When cubic MnHfFe₄O₈ in #216 is calculated with PBE (remark: not the ground state; doubtful: the cell and its end members may not have kept one structure), the Fe₂HfO₄–Fe₂MnO₄ mixing energy (Fd3̄m endmembers as reference) is -22.79 meV per atom.